First-principles data

Formula, Space group, Case, Functional, Result
SnB2Te4, I422, -, PET-OMat-S (machine-learned potential), ΔE_f 0.17 eV/atom
Cr3Mo3Ge2, R32, -, PET-OMat-S (machine-learned potential), c44 111.2 GPa; ν_H 0.307; longitudinal wave velocity of the polycrystalline aggregate 6.491 km/s; isotropic aggregate V_S 3.425 km/s; Debye temperature from elastic wave velocities 476.8 K
ZnRhCa2O6, C2/m, external pressure of 5 GPa, PBEsol, reflectance (589 nm) 16.83 %; index of refraction n for 589 nm light 1.644; k at 589 nm 0.957; index of refraction n for 193 nm light 1.667; k at 193 nm 0.718
Sn2CoMgO6, R3, -, r²SCAN+rVV10, magnetic moment per atom 0.30 μ_B/atom
GaAlAs2, R3m, -, PET-MAD-S 1.6 (machine-learned potential), mean atomic volume 22.9 Å3/atom
Sn2AgNi, P21/m, lattice parameters set to NiCuSn2 values, r2SCAN, electronic density of states near the Fermi level (within about 0.2 eV) 0.341 states/eV per atom
PtCoGeSi, Pmc21, -, PET-OMat-S (machine-learned potential), ΔE_f -0.48 eV/atom
Y2LaB6, R-3m, +3% biaxial strain parallel to (0001), PET-OMat-S (machine-learned potential), strain energy per atom 9.524 meV/atom; ⟨σ_∥⟩ (tension positive) 2.413 GPa